(Ca, Zr) co-substituted perovskite BaTiO₃ (4 Ca on Ba sites and 4 Zr on Ti sites per 8 formula units), single quasirandom supercell with P1 symmetry at zero stress
functional: r²SCAN+rVV10
remark: not checked against measurements
effective number of neighbours coordinating calcium: 7.4
largest calcium shift from the ideal position: 0.62 Å
average Ti–ligand bond length: 1.934 Å
smallest nearest-neighbor distance around Ti: 1.789 Å
effective number of neighbours coordinating titanium: 4.9
largest titanium shift from the ideal position: 0.29 Å